Simulation summary

Within DFT (PBE), rhombohedral Li6KSbO6 [R-3m] is found to have a net magnetization of 0.00 μB/atom.

rhombohedral AuLuO2 [R-3m] was studied in r2SCAN meta-GGA, where its net magnetization equals 0.00 μB/atom.

monoclinic FeNa2O3 [C2/c] was studied in r2SCAN+U, where its net magnetization equals 0.00 μB/atom.

Within r2SCAN+rVV10, orthorhombic HgAgSI [P2_12_12_1] is found to have a net magnetization of 0.00 μB/atom.

Within r2SCAN meta-GGA, orthorhombic MgLiFrI4 [I222] is found to have a net magnetization of 0.00 μB/atom.

Within r2SCAN+U, tetragonal FeBaF4 [I4/mcm] is found to have a net magnetization of 0.67 μB/atom.

Within DFT (PBE), Cs2TeI6 [Fm-3m] is found to have a net magnetization of 0.00 μB/atom.

BaLa4NiSe4 [R-3m] was studied in r2SCAN+rVV10, where its net magnetization equals 0.00 μB/atom.